Fe3WO6 in R-3 / r2SCAN+U (remark: the magnetic order is undecided) / maximum local moment m_max 3.41 μ_B / saturation magnetization 0.00 T / ferromagnetic stabilization energy relative to the lowest competing magnetic order -4 meV per magnetic atom
Y3MoN5 in Pnma, orthorhombic / r2SCAN / calculated lowest direct bandgap 1.79 eV
Si3B4 in P-1 / r2SCAN / crystal density 2.43 g/cm3 / E_compound − E_competing phases 79 meV atom⁻¹ / cohesive energy (E_coh) 5.49 eV per atom / density of states at the Fermi level 0.03 per eV per atom
TiGe3N5 in P21/m, monoclinic / r2SCAN / calculated E_gap 0.00 eV
RbAgMoS4 (110) surface in I-4, tetragonal / r2SCAN+rVV10 / E_surf 0.28 J m-2
LiTlBr4 (121) surface in I-4, tetragonal / r2SCAN+rVV10 (remark: perhaps lowered by a distortion) / E_surf 0.23 J m-2
Ba2GaO3 in P21 / r2SCAN / ΔE_f -2.49 eV per atom
MgRu3Sb3 in P2/m, monoclinic / r2SCAN+rVV10 / ΔE_f -0.19 eV per atom